1. SrPtSb-type PtBaAs: linear response in PBEsol, with spin-orbit coupling electron-phonon coupling strength (SOC included) 0.96
2. CsCl-type TlLi: linear response in PBEsol, with spin-orbit coupling electron-phonon coupling strength (SOC included) 0.67